Relaxed structures from a DFT study of Al on Si's site at the Si core of the 90° Shockley partial in SiC (F-43m)

They can include metastable forms and reference structures, such as a clean host or a free molecule. Learned potentials proposed many of the starting structures, and made any amorphous part.

The defect in the dipole's cell (AlC288Si287, charge +3), relaxed in r2SCAN:
576
Lattice="15.0888 -15.1411 0.0158 16.9147 15.1411 -0.0209 0 0 12.3218" pbc="T T T"
C 8.443 -7.89 0.013
Si 20.907 -7.243 0.006
C 15.643 -5.364 0.005
C 20.928 -5.375 0.008
Si 22.702 -4.779 0.023
Si 6.613 -4.712 0.005
Si 17.432 -4.734 0.003
C 22.754 -2.897 0.023
C 27.852 -2.915 0.003
C 17.533 -2.844 0
Si 8.367 -2.179 0.015
Si 14.025 -2.209 0
C 14.254 -0.313 -0.001
Si 6.109 0.41 0.021
Si 11.098 0.516 0.029
C 16.263 2.212 -0.003
C 27.273 2.155 -0.001
C 5.89 2.272 -0.004
C 11.012 2.312 0.004
Si 18.078 2.844 -0.007
Si 12.821 2.907 0.006
C 18.149 4.734 -0.001
C 23.548 4.677 0.025
C 7.578 4.815 0
C 12.848 4.759 0.008
Si 25.352 5.32 0
Si 9.345 5.407 0
Si 14.628 5.379 0.003
Si 19.95 5.352 0.001
C 9.343 7.25 0.005
C 14.633 7.253 0.005
C 19.969 7.253 -0.002
Si 11.108 7.862 0.022
Si 16.403 7.888 -0.003
Si 21.759 7.879 0.002
C 11.086 9.72 0.048
C 16.37 9.776 -0.009
C 21.742 9.791 -0.009
Si 12.832 10.359 0.003
Si 18.136 10.407 -0.013
C 8.016 -0.3 0.111
Si 23.545 2.751 0.061
Si 24.526 -2.32 0.168
C 25.061 -0.499 0.602
C 26.596 -0.493 1.31
C 13.062 -12.937 1.537
Si 14.818 -12.295 1.54
C 14.743 -10.407 1.542
C 20.032 -10.353 1.534
Si 11.132 -9.812 1.547
Si 16.505 -9.767 1.543
C 11.131 -7.892 1.545
C 16.493 -7.883 1.543
C 21.775 -7.864 1.548
Si 12.929 -7.26 1.546
Si 18.261 -7.246 1.544
C 12.963 -5.354 1.547
C 18.292 -5.367 1.543
C 7.553 -5.31 1.544
Si 9.371 -4.7 1.527
Si 14.771 -4.734 1.545
Si 20.067 -4.747 1.547
C 20.147 -2.866 1.539
C 3.842 -2.814 1.545
C 9.42 -2.772 1.498
C 14.869 -2.837 1.545
Si 11.304 -2.194 1.527
Si 16.693 -2.207 1.538
C 22.169 -0.381 1.487
C 11.611 -0.292 1.549
C 16.917 -0.319 1.524
Si 18.756 0.312 1.496
Si 30.184 0.312 1.496
Si 3.478 0.355 1.536
Si 13.48 0.352 1.547
C 3.268 2.235 1.523
C 13.624 2.226 1.543
C 18.952 2.199 1.526
C 8.416 2.342 1.548
Si 26.271 2.721 1.546
Si 20.793 2.802 1.53
Si 4.974 2.932 1.523
Si 15.425 2.857 1.541
C 15.487 4.737 1.542
C 20.843 4.707 1.539
C 26.246 4.66 1.534
C 10.21 4.776 1.548
Si 6.69 5.434 1.527
Si 17.275 5.37 1.539
C 22.667 7.246 1.545
C 17.291 7.259 1.538
Si 13.749 7.875 1.547
Si 19.074 7.888 1.536
C 13.718 9.75 1.546
C 19.049 9.787 1.53
Si 15.468 10.396 1.532
Si 20.827 10.421 1.529
C 15.383 12.282 1.515
Si 17.121 12.928 1.511
C 16.916 14.822 1.493
Si 7.545 -7.25 1.556
Si 23.547 -7.278 1.556
C 23.544 -5.437 1.561
Si 25.295 -4.83 1.625
Si 21.925 -2.269 1.552
Si 26.97 -2.327 1.55
Si 5.621 -2.159 1.551
C 5.331 -0.258 1.551
Si 10.19 2.933 1.573
Si 22.653 5.319 1.563
Si 11.984 5.383 1.554
C 11.986 7.241 1.558
C 25.267 -2.991 1.714
Si 8.367 0.535 1.664
C 24.384 2.105 1.653
Si 23.92 0.231 1.866
C 29.292 -0.337 2.998
Si 21.337 0.269 3.016
Si 27.407 0.263 2.955
Si 14.472 12.916 3.048
C 15.721 -12.926 3.078
Si 17.459 -12.277 3.083
C 12.054 -10.426 3.084
C 17.397 -10.398 3.083
Si 13.834 -9.785 3.083
Si 19.143 -9.745 3.085
C 8.443 -7.894 3.093
C 13.824 -7.888 3.084
C 19.132 -7.881 3.086
Si 10.239 -7.251 3.087
Si 15.607 -7.256 3.084
Si 20.892 -7.256 3.088
C 15.644 -5.365 3.084
C 20.902 -5.406 3.088
C 10.26 -5.322 3.083
Si 22.67 -4.837 3.093
Si 6.656 -4.663 3.088
Si 12.079 -4.717 3.088
Si 17.431 -4.735 3.084
C 22.676 -3.015 3.088
C 27.855 -2.901 3.097
C 12.152 -2.803 3.092
C 17.529 -2.847 3.08
C 6.66 -2.672 3.082
Si 2.874 -2.203 3.074
Si 8.604 -2.158 3.071
Si 14.014 -2.203 3.088
Si 19.324 -2.222 3.077
C 2.639 -0.306 3.057
C 9.147 -0.314 3.066
C 14.243 -0.311 3.096
C 19.536 -0.334 3.055
Si 0.827 0.326 3.053
Si 16.088 0.327 3.076
Si 10.875 0.364 3.132
Si 6.009 0.535 3.132
C 11.013 2.236 3.087
C 16.271 2.211 3.076
C 21.654 2.155 3.093
C 27.249 2.161 3.058
C 5.817 2.374 3.072
Si 18.083 2.841 3.071
Si 29.036 2.815 3.053
Si 12.792 2.867 3.093
Si 7.552 3.015 3.077
C 12.842 4.737 3.089
C 18.154 4.734 3.076
C 23.545 4.676 3.124
C 7.572 4.839 3.07
Si 25.353 5.315 3.082
Si 9.342 5.417 3.086
Si 14.62 5.369 3.085
Si 19.956 5.354 3.079
C 14.629 7.246 3.084
C 9.341 7.26 3.085
C 19.977 7.261 3.076
Si 11.11 7.856 3.104
Si 16.399 7.883 3.078
Si 21.772 7.893 3.081
C 11.095 9.704 3.128
C 16.365 9.771 3.072
C 21.768 9.824 3.07
Si 12.832 10.362 3.092
Si 18.129 10.403 3.067
C 18.037 12.296 3.054
Si 23.533 2.752 3.182
Si 24.358 -2.344 3.266
C 23.843 -0.512 3.729
C 22.302 -0.5 4.402
Si 8.152 0.526 4.355
C 26.741 -0.381 4.541
C 13.044 -12.94 4.615
Si 14.808 -12.299 4.618
C 14.737 -10.41 4.624
C 20.027 -10.353 4.635
Si 11.151 -9.791 4.627
Si 16.501 -9.769 4.624
C 11.143 -7.883 4.624
C 16.489 -7.886 4.626
C 21.775 -7.861 4.631
Si 7.544 -7.252 4.633
Si 12.935 -7.255 4.624
Si 23.547 -7.269 4.642
Si 18.257 -7.249 4.626
C 12.969 -5.353 4.623
C 18.286 -5.373 4.626
C 23.546 -5.421 4.645
C 7.552 -5.314 4.628
Si 20.06 -4.759 4.626
Si 9.368 -4.694 4.636
Si 14.774 -4.733 4.624
C 20.133 -2.888 4.621
C 3.82 -2.83 4.609
C 14.873 -2.839 4.622
Si 21.907 -2.325 4.611
Si 26.965 -2.271 4.627
Si 5.587 -2.161 4.607
Si 16.692 -2.206 4.62
C 5.207 -0.276 4.615
C 16.91 -0.318 4.615
Si 3.43 0.346 4.604
Si 18.731 0.316 4.599
Si 30.157 0.309 4.559
C 3.255 2.233 4.61
C 13.632 2.221 4.627
C 18.938 2.204 4.615
C 8.426 2.334 4.581
Si 20.772 2.816 4.618
Si 26.342 2.801 4.632
Si 4.963 2.929 4.62
Si 10.196 2.922 4.62
Si 15.423 2.851 4.62
C 15.49 4.735 4.622
C 20.836 4.716 4.624
C 26.282 4.704 4.617
C 10.211 4.775 4.617
Si 22.646 5.33 4.645
Si 6.688 5.433 4.614
Si 11.985 5.382 4.632
Si 17.275 5.366 4.618
C 11.987 7.24 4.64
C 17.29 7.255 4.617
C 22.664 7.251 4.625
Si 13.75 7.872 4.627
Si 19.071 7.882 4.615
C 13.72 9.743 4.625
C 19.042 9.779 4.607
Si 15.466 10.396 4.611
Si 20.819 10.412 4.606
C 15.377 12.286 4.595
Si 17.115 12.928 4.59
C 16.9 14.822 4.565
Si 25.304 -4.819 4.683
C 25.282 -2.971 4.737
C 9.407 -2.759 4.65
Si 11.298 -2.166 4.66
C 11.588 -0.275 4.704
Si 13.433 0.343 4.659
C 24.559 2.139 4.737
Si 24.992 0.258 4.949
C 7.787 -0.293 5.981
Si 21.51 0.26 6.045
Si 8.318 -2.164 6.111
C 19.622 -0.337 6.1
C 29.373 -0.34 6.118
Si 0.811 0.324 6.141
Si 27.573 0.262 6.075
Si 6.032 0.372 6.132
C 21.686 2.156 6.135
C 5.872 2.259 6.135
Si 29.047 2.826 6.149
Si 7.577 2.964 6.127
C 7.574 4.806 6.139
C 21.733 9.781 6.149
Si 18.13 10.403 6.146
C 18.039 12.296 6.134
Si 14.477 12.907 6.137
C 15.715 -12.927 6.161
Si 17.453 -12.276 6.16
C 12.058 -10.419 6.168
C 17.397 -10.395 6.166
Si 13.836 -9.781 6.167
Si 19.143 -9.734 6.167
C 8.444 -7.893 6.173
C 13.824 -7.885 6.166
C 19.138 -7.867 6.17
Si 10.242 -7.258 6.166
Si 15.607 -7.254 6.166
Si 20.905 -7.24 6.171
C 15.643 -5.363 6.166
C 20.927 -5.373 6.171
C 10.273 -5.341 6.159
Si 22.702 -4.779 6.184
Si 6.601 -4.72 6.163
Si 12.089 -4.727 6.166
Si 17.431 -4.732 6.165
C 22.754 -2.897 6.184
C 27.852 -2.915 6.164
C 6.527 -2.818 6.151
C 12.186 -2.828 6.169
C 17.532 -2.843 6.161
Si 2.878 -2.21 6.154
Si 14.028 -2.203 6.167
Si 19.334 -2.219 6.153
C 2.634 -0.314 6.151
C 14.273 -0.316 6.173
Si 16.083 0.325 6.156
C 16.268 2.211 6.161
C 27.273 2.155 6.161
C 11.065 2.346 6.162
Si 18.077 2.843 6.155
Si 23.544 2.75 6.222
Si 12.822 2.906 6.164
C 18.149 4.732 6.16
C 23.548 4.676 6.185
C 12.863 4.766 6.169
Si 19.949 5.349 6.162
Si 25.352 5.318 6.161
Si 9.342 5.407 6.155
Si 14.63 5.383 6.164
C 19.966 7.249 6.159
C 9.34 7.251 6.161
C 14.636 7.256 6.166
Si 11.107 7.862 6.182
Si 16.402 7.888 6.158
Si 21.755 7.874 6.162
C 11.085 9.72 6.208
C 16.367 9.774 6.152
Si 12.832 10.359 6.164
Si 24.526 -2.32 6.329
Si 10.892 0.504 6.289
C 25.061 -0.499 6.763
Si 8.769 0.528 7.32
C 26.596 -0.493 7.472
C 9.396 -2.741 7.628
C 22.168 -0.381 7.647
C 8.45 2.338 7.633
C 13.061 -12.937 7.701
Si 14.816 -12.295 7.703
C 14.742 -10.407 7.706
C 20.037 -10.371 7.699
Si 11.131 -9.813 7.71
Si 16.504 -9.767 7.706
C 11.131 -7.893 7.709
C 16.492 -7.883 7.706
C 21.776 -7.876 7.707
Si 7.545 -7.252 7.713
Si 12.93 -7.262 7.708
Si 23.547 -7.282 7.715
Si 18.261 -7.246 7.708
C 12.965 -5.358 7.709
C 18.291 -5.367 7.706
C 23.544 -5.44 7.721
C 7.551 -5.315 7.699
Si 9.364 -4.682 7.673
Si 14.772 -4.735 7.707
Si 20.067 -4.747 7.71
C 20.147 -2.866 7.701
C 3.825 -2.829 7.701
C 14.873 -2.839 7.709
Si 21.924 -2.269 7.713
Si 26.97 -2.328 7.712
Si 5.602 -2.197 7.702
Si 11.317 -2.17 7.69
Si 16.695 -2.206 7.701
C 5.31 -0.297 7.697
C 16.926 -0.319 7.686
Si 13.472 0.334 7.72
Si 18.759 0.312 7.658
Si 30.182 0.312 7.664
Si 3.438 0.351 7.682
C 3.271 2.23 7.684
C 13.631 2.219 7.707
C 18.953 2.199 7.688
Si 26.271 2.721 7.708
Si 20.793 2.802 7.692
Si 4.987 2.913 7.654
Si 15.421 2.853 7.702
Si 10.197 2.972 7.681
C 15.489 4.736 7.703
C 20.843 4.706 7.701
C 26.245 4.66 7.696
C 10.218 4.808 7.703
Si 22.653 5.318 7.724
Si 6.698 5.416 7.682
Si 11.991 5.395 7.706
Si 17.274 5.367 7.7
C 22.667 7.244 7.705
C 11.99 7.25 7.718
C 17.289 7.257 7.699
Si 13.752 7.88 7.707
Si 19.07 7.883 7.696
C 13.719 9.753 7.707
C 19.042 9.781 7.69
Si 15.468 10.397 7.693
Si 20.818 10.409 7.687
C 15.382 12.282 7.679
Si 17.119 12.928 7.675
C 16.913 14.821 7.667
Si 25.295 -4.831 7.786
C 11.698 -0.301 7.752
C 24.384 2.104 7.814
C 25.266 -2.991 7.875
Si 23.92 0.231 8.026
C 8.883 -0.268 9.037
Si 27.406 0.263 9.117
C 15.729 -12.926 9.243
Si 17.466 -12.275 9.242
C 12.054 -10.426 9.246
C 17.401 -10.4 9.245
Si 13.834 -9.785 9.245
Si 19.15 -9.754 9.244
C 13.824 -7.889 9.246
C 19.135 -7.888 9.247
Si 15.607 -7.257 9.246
Si 20.896 -7.265 9.248
Si 10.235 -7.244 9.245
C 15.644 -5.366 9.246
C 20.904 -5.413 9.249
C 10.254 -5.306 9.236
Si 6.649 -4.677 9.24
Si 12.08 -4.719 9.246
Si 17.431 -4.734 9.245
C 22.676 -3.017 9.249
C 17.53 -2.847 9.242
C 6.642 -2.712 9.226
Si 2.883 -2.21 9.238
Si 14.019 -2.204 9.249
Si 19.325 -2.221 9.239
Si 8.546 -2.128 9.185
C 2.665 -0.308 9.235
C 19.539 -0.334 9.217
C 29.29 -0.337 9.163
Si 0.831 0.327 9.224
Si 16.105 0.326 9.241
Si 21.339 0.269 9.178
Si 10.798 0.383 9.211
Si 5.863 0.502 9.204
C 16.273 2.211 9.24
C 27.248 2.161 9.22
C 5.865 2.304 9.216
C 10.99 2.255 9.227
Si 18.085 2.842 9.233
Si 29.035 2.816 9.215
Si 7.617 2.947 9.198
Si 12.782 2.87 9.233
C 12.841 4.741 9.246
C 18.154 4.733 9.238
C 7.579 4.797 9.216
Si 25.352 5.317 9.243
Si 9.342 5.415 9.239
Si 14.62 5.37 9.241
Si 19.955 5.352 9.24
C 14.63 7.248 9.245
C 9.338 7.259 9.247
C 19.975 7.259 9.236
Si 16.4 7.884 9.238
Si 21.769 7.889 9.24
C 16.367 9.772 9.233
C 21.762 9.815 9.228
Si 18.13 10.403 9.228
C 18.043 12.298 9.218
Si 14.472 12.917 9.21
C 8.442 -7.893 9.253
Si 22.671 -4.84 9.254
C 27.855 -2.901 9.259
C 12.155 -2.814 9.254
C 14.279 -0.314 9.259
C 21.655 2.155 9.255
Si 23.533 2.752 9.343
C 23.545 4.676 9.286
Si 11.11 7.857 9.264
C 11.094 9.704 9.29
Si 12.832 10.363 9.253
Si 24.358 -2.345 9.427
C 23.843 -0.513 9.89
C 22.302 -0.501 10.564
C 26.739 -0.381 10.702
Si 30.158 0.309 10.721
Al 8.436 0.519 10.73
C 16.906 14.823 10.73
C 13.047 -12.94 10.776
Si 14.811 -12.298 10.78
C 14.739 -10.41 10.785
C 20.045 -10.371 10.787
Si 11.15 -9.789 10.787
Si 16.502 -9.77 10.785
C 11.14 -7.878 10.783
C 16.49 -7.887 10.786
C 21.781 -7.876 10.789
Si 7.544 -7.25 10.794
Si 12.935 -7.256 10.785
Si 18.258 -7.251 10.784
Si 23.549 -7.273 10.804
C 12.969 -5.355 10.783
C 18.287 -5.374 10.786
C 23.546 -5.424 10.808
C 7.55 -5.312 10.787
Si 20.061 -4.761 10.786
Si 25.304 -4.82 10.845
Si 9.359 -4.68 10.786
Si 14.774 -4.735 10.785
C 20.134 -2.89 10.782
C 3.845 -2.818 10.774
C 14.876 -2.841 10.785
C 9.386 -2.722 10.793
Si 21.907 -2.326 10.771
Si 26.964 -2.271 10.789
Si 5.632 -2.195 10.764
Si 11.279 -2.194 10.8
Si 16.696 -2.207 10.782
C 5.395 -0.283 10.772
C 11.521 -0.288 10.795
C 16.922 -0.319 10.781
Si 18.738 0.316 10.763
Si 3.46 0.363 10.772
Si 13.471 0.358 10.78
C 3.283 2.235 10.768
C 13.615 2.228 10.783
C 18.94 2.204 10.777
C 8.436 2.405 10.768
Si 20.774 2.817 10.78
Si 26.342 2.802 10.793
Si 4.999 2.915 10.787
Si 15.424 2.857 10.777
Si 10.18 2.953 10.757
C 15.486 4.737 10.782
C 20.836 4.717 10.785
C 26.281 4.706 10.778
C 10.223 4.794 10.78
Si 22.647 5.331 10.806
Si 6.706 5.413 10.768
Si 11.987 5.391 10.786
Si 17.276 5.368 10.778
C 11.991 7.246 10.801
C 17.291 7.258 10.778
C 22.664 7.252 10.787
Si 13.752 7.875 10.786
Si 19.074 7.884 10.776
C 13.723 9.746 10.786
C 19.048 9.785 10.768
Si 15.469 10.398 10.772
Si 20.827 10.414 10.767
C 15.381 12.288 10.757
Si 17.12 12.929 10.753
C 25.281 -2.972 10.899
C 24.559 2.139 10.898
Si 24.991 0.258 11.11
Si 21.512 0.26 12.207
Si 27.572 0.262 12.235
C 15.725 -12.926 12.317
Si 17.463 -12.275 12.325
C 12.057 -10.418 12.327
C 17.402 -10.395 12.323
Si 13.836 -9.78 12.327
Si 19.149 -9.735 12.322
C 13.824 -7.885 12.327
C 19.141 -7.868 12.323
Si 10.24 -7.254 12.324
Si 15.607 -7.255 12.327
C 10.268 -5.333 12.315
Si 12.087 -4.729 12.323
C 6.56 -2.799 12.321
C 12.177 -2.823 12.32
Si 2.898 -2.206 12.318
Si 19.336 -2.219 12.314
C 2.679 -0.309 12.307
C 19.625 -0.338 12.263
C 29.371 -0.34 12.276
Si 0.828 0.328 12.296
Si 16.088 0.326 12.312
C 21.686 2.156 12.296
Si 29.047 2.827 12.308
Si 7.591 2.98 12.301
C 18.052 12.303 12.296
Si 14.477 12.908 12.297
